Simulation summary

Q: What does HSE12s give for SrScS2 [R-3m] (on the lattice of CaScS2)?
A: The elastic constant C13 is 86.09 GPa, the elastic constant C33 is 175.1 GPa, the elastic constant C44 is 93.63 GPa, the Poisson's ratio (Hill average) is 0.262, the longitudinal speed of sound in a polycrystal is 6.861 km/s and the transverse speed of sound in a polycrystal is 3.898 km/s.

Q: What does GGA-PBEsol give for CsNaPo [P4/nmm, #129]?
A: The elastic constant C13 is 11.51 GPa, the elastic constant C33 is 21.88 GPa, the elastic constant C44 is 5.53 GPa, the median energy of the optical transitions is 4.091 eV, the Poisson's ratio (Hill average) is 0.294 and the longitudinal speed of sound in a polycrystal is 2.232 km/s.

Task: estimate the HSEsol result for Pd₂CuSn [P4/mmm, #123].
Answer: elastic constant C13 146.1 GPa, elastic constant C33 222.3 GPa, elastic constant C44 69.79 GPa, Poisson's ratio (Hill average) 0.349, longitudinal speed of sound in a polycrystal 4.696 km/s and transverse speed of sound in a polycrystal 2.260 km/s

Q: What does GGA-PBEsol give for Ba₂MgS₃ [P3̄m1, #164]?
A: The elastic constant C13 is 39.51 GPa, the elastic constant C33 is 89.23 GPa, the elastic constant C44 is 34.46 GPa, the Poisson's ratio (Hill average) is 0.314, the longitudinal speed of sound in a polycrystal is 4.474 km/s and the transverse speed of sound in a polycrystal is 2.331 km/s.

Task: estimate the GGA-PBEsol result for Cu₃TaS₃Te [R3m, #160].
Answer: elastic constant C13 31.59 GPa, elastic constant C33 74.98 GPa, elastic constant C44 34.61 GPa, Poisson's ratio (Hill average) 0.240, longitudinal speed of sound in a polycrystal 3.745 km/s and transverse speed of sound in a polycrystal 2.189 km/s

Task: estimate the GGA-PBEsol result for TaRuGe [P6̄m2, #187].
Answer: elastic constant C13 107.0 GPa, elastic constant C33 423.9 GPa, elastic constant C44 69.58 GPa, Poisson's ratio (Hill average) 0.324, longitudinal speed of sound in a polycrystal 5.300 km/s and transverse speed of sound in a polycrystal 2.702 km/s

Q: What does GGA-PBEsol give for LiAuF₂ [R3̄m, #166]?
A: The elastic constant C13 is 38.13 GPa, the elastic constant C33 is 225.9 GPa, the elastic constant C44 is 8.24 GPa and the Poisson's ratio (Hill average) is 0.351.

Task: estimate the GGA-PBEsol result for Ti₂WCr₃ [P4/mmm, #123].
Answer: elastic constant C13 116.6 GPa, elastic constant C33 274.1 GPa, elastic constant C44 52.50 GPa, largest spin moment on one atom 0.731 μB, Poisson's ratio (Hill average) 0.333 and longitudinal speed of sound in a polycrystal 5.575 km/s

Q: What does r2SCAN meta-GGA give for CrCu₂ [I4/mmm, #139] (remark: not the ground state; doubtful)?
A: The elastic constant C13 is 151.5 GPa, the elastic constant C33 is 271.0 GPa, the elastic constant C44 is 105.2 GPa, the Poisson's ratio (Hill average) is 0.377, the longitudinal speed of sound in a polycrystal is 5.564 km/s and the transverse speed of sound in a polycrystal is 2.473 km/s.

Task: estimate the r2SCAN meta-GGA result for BaPdLiGa [R3m].
Answer: elastic constant C13 20.19 GPa, elastic constant C33 57.15 GPa, elastic constant C44 6.20 GPa, Poisson's ratio (Hill average) 0.364, longitudinal speed of sound in a polycrystal 3.301 km/s and transverse speed of sound in a polycrystal 1.529 km/s

Task: estimate the GAM result for Ga2AlAs2P [P3m1].
Answer: elastic constant C13 22.13 GPa, elastic constant C33 146.5 GPa, elastic constant C44 36.91 GPa, Poisson's ratio (Hill average) 0.214, Vickers hardness (empirical estimate) 6.742 GPa and longitudinal speed of sound in a polycrystal 5.436 km/s

Task: estimate the r2SCAN meta-GGA result for Fe₆BGe₂ [P6̄2m, #189].
Answer: elastic constant C13 136.6 GPa, elastic constant C33 253.4 GPa, elastic constant C44 110.1 GPa, largest spin moment on one atom 2.557 μB, Poisson's ratio (Hill average) 0.296 and longitudinal speed of sound in a polycrystal 6.049 km/s

Q: What does r2SCAN meta-GGA give for UAsSe [P4/nmm, #129]?
A: The elastic constant C13 is 46.72 GPa, the elastic constant C33 is 127.0 GPa, the elastic constant C44 is 49.91 GPa, the largest spin moment on one atom is 2.424 μB, the Poisson's ratio (Hill average) is 0.247 and the longitudinal speed of sound in a polycrystal is 3.970 km/s.
When UAsSe (P4/nmm) is measured, the ordered moment is 1.5 μB (ZrSiS type, for U).

Task: estimate the DFT-LDA result for tetragonal VIr.
Answer: elastic constant C13 245.8 GPa, elastic constant C33 460.7 GPa, elastic constant C44 173.4 GPa, Poisson's ratio (Hill average) 0.305, longitudinal speed of sound in a polycrystal 5.739 km/s and transverse speed of sound in a polycrystal 3.041 km/s

Task: estimate the GGA-PBEsol result for CsBe₄As₃ [P4/mmm, #123].
Answer: elastic constant C13 24.05 GPa, elastic constant C33 76.79 GPa, elastic constant C44 34.90 GPa, Poisson's ratio (Hill average) 0.203, longitudinal speed of sound in a polycrystal 4.694 km/s and transverse speed of sound in a polycrystal 2.865 km/s

Q: What does GGA-PBEsol give for Ba2IrAl [R3m]?
A: The elastic constant C13 is 6.56 GPa, the elastic constant C33 is 19.63 GPa, the elastic constant C44 is 2.55 GPa, the Poisson's ratio (Hill average) is 0.380, the longitudinal speed of sound in a polycrystal is 2.141 km/s and the transverse speed of sound in a polycrystal is 0.941 km/s.